r²SCAN run on amorphous In-Ga-Zn-O (In:Ga:Zn = 1:1:2), In atom (neighbours O at 2.13, 2.16, 2.18, 2.18 and 2.23 Å; nearest metal Zn at 2.92 Å; 2.5 Å from the defect) at an O vacancy (charge +1; the missing O was bonded to 2 In and 2 Zn; nearest metals In at 2.0 Å, Zn at 2.0 Å, In at 2.5 Å, Zn at 2.6 Å and Zn at 3.5 Å) (remark: not checked against measurements; a learned potential made the glass; this method's Ga and In couplings were 30 to 70% too small in two measured radicals; the isotropic part lacks core polarization; this form is never the stable one in HSE06) finished: ¹¹⁵In Fermi contact hyperfine coupling = -26.6 MHz, principal ¹¹⁵In hyperfine coupling constant of least magnitude = -25.0 MHz, principal value of A(¹¹⁵In) with the second-largest magnitude = -27.1 MHz, principal hyperfine parameter A_ii of ¹¹⁵In (largest in magnitude) = -27.7 MHz
HSE run on YAG (YAG) (Ia-3d, cubic), Y-site Mg (remark: a charge may not be stable; a further charge may be stable; not checked against measurements) finished: upper limit of the stable charge-state range = 3 e
r²SCAN run on a-InGaZnO4 at a low density of 5.53 g/cm³, Zn atom (bonded to 5 O; to 4 O without the defect; 2.33 Å from the defect) at interstitial H (charge -1; as a hydroxyl; nearest metals Zn at 2.3 Å, In at 2.6 Å, Zn at 2.9 Å, In at 2.9 Å and Ga at 2.9 Å) (remark: not checked against measurements; a learned potential made the glass; metals trap two of the electrons, and in HSE06 such forms are almost never as stable as charge +1; without the cell's charged background, about 0.2 eV higher per unit of positive charge; with the core hole its sign may differ) finished: Zn 1s XPS binding energy shift (initial-state approximation) referenced to the mean of all Zn sites in the defect-free film = -0.07 eV, initial-state Zn 1s core-level binding energy shift relative to the same atom in the defect-free structure = -0.60 eV
r2SCAN+rVV10 run on a-HfO2 (6.7 OH/nm²), reaction [C6H6N]* + MoCl5 → Cl* + [C6H6N]MoCl4 at a full inhibitor layer of aniline (bound by aniline + OH* → C6H6N* + H2O; 4.2 per nm²), in-plane cell area 1.19 nm² (remark: not checked against measurements; from a constrained structure, not a true saddle; one patch of a glass that a learned potential made; the adsorbed precursor is ionized, so this holds only at about one per cell) finished: E_TS − E_IS, with the adsorbed state as initial state (IS) = 0.97 eV
HSE06-D3(BJ)//r2SCAN+rVV10 run on amorphous SiO2 with 4.1 OH per nm², reaction O-[C3H9Si]* + Hf(MeCp)2Me2 → O-Hf(MeCp)2Me* + [C3H9Si]Me (Hf(MeCp)2Me2 = dimethylbis(methylcyclopentadienyl)hafnium) at a full inhibitor layer of (dimethylamino)trimethylsilane (bound by SiMe3(NMe2) + H* → SiC3H9* + C2H7N; 2.8 per nm²), 1.45 nm² cell (remark: not checked against measurements; a higher saddle may lie on the way; one patch of a glass that a learned potential made; the slab has a lower form) finished: E_TS relative to the separated reactants = 2.53 eV, E_TS − E_IS, with the adsorbed state as initial state (IS) = 3.25 eV
r2SCAN+rVV10 run on p-OSG (SiCOH) with 2 CH3 per 3 Si (cell composition Si27C18O45H54), one Xe atom, most favorable site in one cell, center to nearest glass atom 3.23 Å before insertion, shortest contact after insertion 3.27 Å for Xe–H, no thermal motion (remark: the glass is a bond-switching model) finished: Bader charge on Xe = 0.02 e, greatest distance moved by any atom of the glass = 0.09 Å, strain energy of the glass network = 0.00 eV
HSE run on monoclinic (P21/c) HfO2 with Mo on 6.25% of the cation sites and compensating vacancies on 3.12% of the cation sites, stress-free, one quasi-random Hf29Mo2O64 cell finished: tr(ε^S)/3 (static, relative) = 18.2, lowest principal static κ at fixed strain = 16.2, intermediate principal static dielectric constant (strain-clamped) = 18.8, highest principal component of the static clamped-strain permittivity = 19.6
rev-vdW-DF2//r2SCAN+rVV10 run on bare Si(100) in the p(2×2) buckled-dimer reconstruction, reaction Si3H8 → SiH2(SiH3)* + SiH3*, in-plane cell area 1.18 nm² (remark: r2SCAN+rVV10 missed its lab check on barriers; a higher saddle may lie on the way; a lower path may exist; an unconfirmed saddle) finished: E_TS − E_IS, with the adsorbed state as initial state (IS) = 0.66 eV, E_TS relative to the separated reactants = -0.12 eV